Calculated properties

We ran r2SCAN+U on Mg5O2(AsO4)2 [P-1] (no spin) and found that its formation energy from the elements is -2.42 eV/atom.
When Ruddlesden–Popper Sr3Zr2O7 [Cmc21, No. 36] is calculated with DFT-r2SCAN, the ε∞ (r2SCAN) is 3.98.
We ran HSE06 with spin-orbit coupling, on the junction's k-mesh on tetragonal BeSiP2 [I-42d, No. 122] and found that its computed junction material's electronic gap including spin–orbit effects is 1.83 eV.
When triclinic AgNiF6 [P-1, No. 2] is calculated with Boltzmann equation in r2SCAN, the relative coherence contribution to the lattice thermal conductivity at room temperature (BTE, r2SCAN) is 15.09 % and the average phonon broadening relative to mode frequency at room temperature from the BTE with the r2SCAN functional is 3.41 %.